At the SevenNet-l3i5 (machine-learned potential) level, Ir$_2$InYO$_7$ in Imma shows a bulk elastic modulus of 190 GPa.
According to SevenNet-l3i5 (machine-learned potential), Pt$_2$CoFeO$_6$ in Cmmm has a bulk elastic modulus of 199 GPa.
At the PBEsol level, ordered Sr$_{0.7}$Ca$_{0.3}$ in C2/m shows a bulk elastic modulus of 14 GPa.
According to PET-OMat-S (machine-learned potential), SnZn$_2$GeAsSb$_3$ in P1 has a bulk elastic modulus of 44 GPa.